Crystal & Functional & Distance to the nearest Os atom (at the step's foot) [Å] & Bader charge (at the step's foot) [e] & Magnitude of its Hirshfeld spin moment (at the step's foot) [μB] \\
\hline
lone Hf adatom at a square-microfaceted A step on Os(0001) & r2SCAN+rVV10 & 2.64 & 1.47 & 0.00 \\